Within ωB97X-D3(BJ), the reactant complex of the gas-phase protolysis Co(Me-amd)2 + N2H4 → Co(Me-amd)(NH2NH) + HMe-amd (quartet; HMe-amd: N,N'-dimethylacetamidine, Me-amd: N,N'-dimethylacetamidinate) is found to have a H-N distance (bond that the reaction forms) of 2.23 Å and a H-N Mayer bond order (bond that the reaction forms) of 0.00. An O atom (bonded to 3 In and 1 Zn at 2.09 to 2.18 Å) in amorphous multicomponent oxide with In, Ga and Zn cations in a mole ratio of 3:2:1 (non-defective cell, melt-quench realization 8) was studied in r²SCAN (remark: such values missed their lab check; a learned potential made the glass), where its quadrupole coupling C_Q of ¹⁷O equals 2.40 MHz and its field-gradient asymmetry η equals 0.82. Tl-doped InGaZnO4 (R3m, 25% of Zn sites substituted, 3.1×10²¹ cm⁻³) (non-SOC calculation, crystal with distinct Ga and Zn layers, ordered array of charge-neutral dopants, undoped lattice constants from r2SCAN) was studied in TASK on r2SCAN geometries (remark: not checked against measurements; its carriers are neither clearly free nor bound), where its magnetic moment per dopant equals 0.50 μB, its magnetic moment on Tl equals 0.17 μB and its magnetic moment on Tl's neighbors equals 0.23 μB. the reactant complex of the gas-phase abstraction ReF6 + CH3 → ReF5 + CH3F (triplet) was studied in PBE0-D3(BJ)//ωB97X-D3(BJ) (remark: not checked against measurements; strong spin-orbit coupling is left out), where its enthalpy at 298 K relative to the separated reactants equals -2.7 kJ/mol.